{"compound": "Ga3HfNi12", "space_group": "P4/mmm", "method": "PBEsol", "remark": "doubtful", "electronic density of states near the Fermi level (within about 0.4 eV) [states/eV per atom]": 0.765}
{"compound": "SSeTe6Ti2W2", "space_group": "Pm", "system": "+1.5% biaxial strain in the (001) plane", "method": "PBEsol", "electronic density of states near the Fermi level (within about 0.4 eV) [states/eV per atom]": 0.437}
{"compound": "C2Hf3N6Nb5", "space_group": "Amm2", "method": "LAK", "electronic density of states near the Fermi level (within about 0.4 eV) [states/eV per atom]": 0.308}
{"compound": "Ta10Ge3Si3", "space_group": "Fmm2", "system": "+2% uniaxial strain along [100]", "method": "PBE", "electronic density of states near the Fermi level (within about 0.4 eV) [states/eV per atom]": 0.387, "strain-induced change in total energy [meV/atom]": 5.386, "applied uniaxial stress (σ > 0 for tension) [GPa]": 5.389}
{"compound": "Ta3TiSi8", "space_group": "C222", "system": "+2.4% uniaxial strain along [010], other dimensions held", "method": "r2SCAN", "electronic density of states near the Fermi level (within about 0.4 eV) [states/eV per atom]": 0.290, "strain-induced change in total energy [meV/atom]": 9.287, "applied uniaxial stress (σ > 0 for tension) [GPa]": 8.603}
{"compound": "CrS2 (chromium disulfide)", "space_group": "Fd-3m", "system": "no spin", "method": "PBE", "electronic density of states near the Fermi level (within about 0.4 eV) [states/eV per atom]": 0.944}
{"compound": "N6Nb3Ta2Ti", "space_group": "P3m1", "method": "PBEsol", "electronic density of states near the Fermi level (within about 0.4 eV) [states/eV per atom]": 0.301}
{"compound": "Nb3O8Ta", "space_group": "C222", "system": "-2% biaxial strain in the (100) plane", "method": "PBEsol", "remark": "doubtful", "electronic density of states near the Fermi level (within about 0.4 eV) [states/eV per atom]": 0.202}
{"compound": "CHf2N", "space_group": "C2/m", "system": "C2/m order", "method": "revTPSS", "electronic density of states near the Fermi level (within about 0.4 eV) [states/eV per atom]": 0.205}
{"compound": "Ge4Si3Sn", "space_group": "Cm", "method": "rev-vdW-DF2", "electronic density of states near the Fermi level (within about 0.4 eV) [states/eV per atom]": 0.080}
{"compound": "N7Ti6Zr", "space_group": "C2/m", "system": "+0.8% biaxial strain in the (001) plane", "method": "optB88-vdW", "electronic density of states near the Fermi level (within about 0.4 eV) [states/eV per atom]": 0.429}
{"compound": "C3TaWZr", "space_group": "P-3m1", "system": "-2.4% uniaxial strain along [1-100]", "method": "PBEsol", "electronic density of states near the Fermi level (within about 0.4 eV) [states/eV per atom]": 0.323, "strain-induced change in total energy [meV/atom]": 9.516, "applied uniaxial stress (σ > 0 for tension) [GPa]": -11.28}